First-principles data

isolated F adatom on Os(0001) / transition-state theory on r2SCAN+rVV10 (remark: this method missed its lab check on barriers) / hopping rate per path in the easiest direction at 25 °C: 3.3e+09 s⁻¹ / hopping rate per path in the easiest direction at 100 °C: 1.4e+10 s⁻¹ / hopping rate per path in the easiest direction at 250 °C: 7.6e+10 s⁻¹ / hopping rate per path in the easiest direction at 400 °C: 1.9e+11 s⁻¹
Ti-O bond scission in TiF3-OSi(OH)3 (Ti silicate cluster model) by H2O2 in water without O-O bond cleavage, extra explicit waters: 3, etchant: 1 M, path: new group binds to the metal first / PBE0-D3(BJ)/SMD//B3LYP-D4 (remark: this method missed its lab check; includes the metal's uptake of water; the metal may hold too few waters; forms with a further bridge, which can be much lower, were left out) / complexation free energy at 25 °C (reactant complex minus separated reactants): -27.2 kJ mol⁻¹ / ΔG of TS1 for Ti-O bond formation at 25 °C with respect to the separate reactants: -2.4 kJ mol⁻¹ / relative free energy ΔG of IM1 at 25 °C (bond still intact, new ligand other than water at the metal centre, separated reactants taken as zero): -23.5 kJ mol⁻¹ / ΔG of the second intermediate vs. separated reactants (bond intact, new ligand other than H2O on the metal, 25 °C): -6.5 kJ mol⁻¹ / Gibbs free energy of the third intermediate (bond intact, new non-water ligand on the metal) relative to the separated reactants at 25 °C: -18.8 kJ mol⁻¹ / G(INT4) − G(separated reactants), bond intact, new non-aqua group on the metal, 25 °C: -9.2 kJ mol⁻¹
AlAs (F-43m) with Be on 1.56% of the Al sites (3.4×10²⁰ cm⁻³), periodic array of neutral dopants, at the undoped r2SCAN lattice, no spin-orbit coupling / TASK on r2SCAN geometries (remark: not checked against measurements) / Fermi level position below the valence band maximum: 0.090 eV / depth of the Fermi level below the CBM: 2.517 eV
an extra La atom in amorphous La2Si2O7, mean over cells' lowest sites / r2SCAN+rVV10 on r2SCAN geometries (remark: not checked against measurements; a learned potential made the glass) / (+/3+) charge transition level above the VBM: 3.71 eV